{"formula": "substitutional Al at a site 3.6 Å below the Cu(100) surface", "xc": "RPBE on rescaled rev-vdW-DF2 geometries", "remark": "the same calculation in rev-vdW-DF2 missed its lab check on pure metals", "E_sub (Al replacing Cu, solid Al and Cu as references) [eV]": -0.69, "E_seg (vs. equivalent site 5.4 Å deep, negative when this site is preferred) [eV]": 0.00}
{"formula": "TiO2 in the rutile structure with Ga on 2 of the Ti sites and 1 O site left vacant in 8 formula units", "case": "lowest-energy arrangement considered, (101) film with in-plane lattice parameters fixed to those of SnO2, SG P1, axes as in ideal rutile", "xc": "PBEsol on r²SCAN+rVV10 geometries", "remark": "not checked against measurements; for one orientation of the dopants", "mean Born dynamical charge of gallium in the a direction [e]": 3.15, "average Born effective charge of Ga along the b axis [e]": 3.23, "average Born effective charge of Ga along the c axis [e]": 3.98, "mean Born dynamical charge of titanium in the a direction [e]": 5.09, "average Born effective charge of Ti along the b axis [e]": 5.37, "average Born effective charge of Ti along the c axis [e]": 6.37}
{"formula": "Si (elemental silicon)", "case": "lattice vacancy (V_Si), spin magnetic moments of 1 and 0 μB in charge states -1 and -2, respectively", "xc": "DD-r²SCAN", "remark": "the spin is unsure; a lower electronic state was found; one vibration describes it poorly; such values missed their lab check", "Huang-Rhys parameter for charge state -1, from the relaxed geometry of charge state -2": 14, "accepting-mode phonon energy ħΩ for charge state -1, along the -1/-2 configuration coordinate [meV]": 15, "Huang-Rhys parameter for charge state -2, from the relaxed geometry of charge state -1": 22, "accepting-mode phonon energy ħΩ for charge state -2, along the -1/-2 configuration coordinate [meV]": 19, "photoluminescence linewidth at 0 K for recombination of a valence-band hole with the defect in charge state -2 [eV]": 0.04}
{"formula": "gas-phase dissociative ionization e⁻ + SiH2(iBu) → SiH2 + iBu⁺ (rearranged) + 2 e⁻", "xc": "PBE0-D3(BJ)//ωB97X-D3(BJ)", "remark": "not checked against measurements", "minimum energy thermochemically required for the reaction at 0 K [eV]": 9.22}
{"formula": "amorphous SiO2 with 4.1 OH per nm²", "case": "reaction C2F3O2* + H* → CF3COOH at a full inhibitor layer of CF3COOH (bound by CF3COOH + OH* → C2O2F3* + H2O; 3.4 per nm²), 1.45 nm² cell", "xc": "rev-vdW-DF2//r²SCAN+rVV10", "remark": "r2SCAN+rVV10 missed its lab check on layers' densities and losses; one patch of a glass that a learned potential made; the slab has a lower form", "reaction energy to the separated products [eV]": 1.15}
{"formula": "gas-phase reaction Ge(nPr)Cl3 → GeHCl3 + propene", "xc": "ωB97M-V//PBE0-D3(BJ)", "remark": "not checked against measurements", "enthalpy of activation at 298 K (one step) [kJ mol⁻¹]": 328.0, "ΔG‡ (298 K, 1 bar), one step [kJ mol⁻¹]": 330, "ΔG‡ (500 K, 1 bar), one step [kJ mol⁻¹]": 330, "ΔG‡ (700 K, 1 bar), one step [kJ mol⁻¹]": 329}
{"formula": "cubic AlAs (aluminium arsenide)", "sg": "F-43m", "case": "(111)[1-10] shear loading, all other σij = 0", "xc": "RPBE", "remark": "the same calculation in r2SCAN missed its lab check", "ideal shear strength τ_max (first peak of true stress vs. strain) [GPa]": 6.41}
{"formula": "silyl-transfer reaction GaF3 + SiH4 → Ga(SiH3)F2 + HF in the gas phase", "xc": "PBE0-D3(BJ)//ωB97X-D3(BJ)", "remark": "not checked against measurements", "enthalpy change of the reaction at 298 K [kJ mol⁻¹]": 18.6}
{"formula": "[Ga(H2O)6]^3+ + C2F3O2^- <=> [Ga(C2F3O2)(H2O)5]^2+ + H2O (aqueous)", "case": "ligand, in any protonation state: trifluoroacetate", "xc": "PBE0-D3(BJ)/SMD//B3LYP-D4 with 12 explicit outer waters", "remark": "the same calculation in ωB97M-V/SMD missed its lab check; the method's mean absolute error on like measurements is 2.2 log units", "log10 of the stability constant at 25 °C": 3.9}
{"formula": "added Sn atom in a-TiSi", "case": "largest interstitial voids as initial sites, relaxed, arithmetic mean over sites", "xc": "r²SCAN", "remark": "not checked against measurements; a learned potential made the glass", "formation energy with μ_Sn = E(bulk Sn) [eV]": 1.29}
{"formula": "Nb(110) with 0.8 F/nm² on the terrace", "case": "etch step *NbO + *F → NbOF(g) (the Nb is an adatom, and takes F from the terrace), periodic surface cell, 1.23 nm² in area", "xc": "rev-vdW-DF2//r²SCAN+rVV10", "remark": "not checked against measurements; the open-shell product is less sure", "desorption energy of the product molecule [eV]": 4.89, "desorption energy of the gaseous product from its lowest adsorbed form found [eV]": 5.32}
{"formula": "the gas-phase ion-pair formation e⁻ + Mg(NMe2) → Mg⁺ + NMe2⁻ + e⁻", "xc": "B2GP-PLYP-D3(BJ)//ωB97X-D3(BJ)", "remark": "not checked against measurements", "minimum energy thermochemically required for the reaction at 0 K [eV]": 8.39}